formula & case & method & remark & result \\
\hline
clean Al(111) & surface Al atom (bonded to 9 Al, and to Ni of the adsorbate; 0.1 Å above the adsorbate-free surface's top heavy atom; one of 3 alike) beside the adsorbed product of the step Ni(CO)4 → Ni(CO)3* + CO*, coverage 0.91 per nm² & r2SCAN ΔSCF on r2SCAN+rVV10 geometries & its lab check passed, but had no case like this; the product may have lower forms & Al 2p3/2 binding energy (referenced to the Fermi level, calibrated to one measured line) 72.81 eV; ΔBE(Al 2p3/2) vs. the substrate peak 0.16 eV; Al 2p3/2 CLS in the initial-state approximation, relative to the substrate peak 0.19 eV; ΔBE_final(Al 2p3/2) vs. substrate peak -0.03 eV \\
pristine AlN(10-10) & surface Al atom (bonded to 3 N, and to Cl of the adsorbate; level with the adsorbate-free surface's top heavy atom) beside reacted SiHCl3 (split into Cl2HSi (on Al and N) and Cl (on Al)), coverage 1.08 per nm² & HSE06 ΔSCF on r2SCAN+rVV10 geometries & its lab check passed, but had no case like this; its calibration, in a metal, may not carry over; other products may be lower & Al 2p3/2 binding energy (referenced to the vacuum level of the adsorbate-free surface, calibrated to one measured line) 78.66 eV \\
(010) β-Ga2O3 hydroxylated to 5.8 bridging and 5.8 terminal OH/nm² & Al atom (in AlCl2; bonded to 2 Cl, and to 3 O of the surface) of the adsorbed product of the step O-H* + AlCl3 → O-AlCl2* + HCl, coverage 0.73 per nm² & r2SCAN ΔSCF on r2SCAN+rVV10 geometries & its lab check passed, but had no case like this; its calibration, in a metal, may not carry over; the product may have lower forms & Al 2p3/2 binding energy (referenced to the vacuum level of the adsorbate-free surface, calibrated to one measured line) 79.83 eV \\
pristine Cu2O(111) & Al atom (in C4H10Al; bonded to 2 C, and to 2 O of the surface) of reacted AlEt3 (split into C4H10Al (on Cu and O) and C2H5O (with O from the slab, with no bond to the surface)), coverage 0.81 per nm² & PBEsol ΔSCF on r2SCAN+rVV10 geometries & its lab check passed, but had no case like this; another termination may be more stable; the surface is metastable, as it has a lower form; its calibration, in a metal, may not carry over; other products may be lower & Al 2p3/2 binding energy (referenced to the vacuum level of the adsorbate-free surface, calibrated to one measured line) 78.25 eV \\